{"formula": "ferroelectric orthorhombic hafnium oxide", "case": "Hf-site La adjacent to Hf-site Mg (LaHf–MgHf), charge 0, spin 1/2, about C1 symmetry, nucleus: O with 2 Hf at 2.03 Å and 1 La at 2.37 Å, 2.54 Å from the atom with the most spin", "xc": "r2SCAN on HSE06 geometries", "remark": "the electron may be partly the host's own; in a test radical the isotropic part was over 25% off the all-electron value", "Fermi contact hyperfine coupling a_iso of ¹⁷O [MHz]": -18.1, "anisotropic ¹⁷O hyperfine coupling constant b (A∥ = a + 2b) [MHz]": -17.2}